DFT results

compound	space group	system	functional	result
Nb5Si3 (pentaniobium trisilicide)	No. 69	substitutional Bi on the Nb site (BiNb) (4-fold site), 1 in 20	HSE06 hybrid DFT	density of states within about 0.4 eV of the Fermi energy 0.387 states/eV per atom
ZrSnS4	C2/m	sheet, 1 layer	HSE06+D3(BJ)	calculated direct band gap 2.360 eV; reciprocal of the direction-averaged inverse hole effective mass 0.361 m_0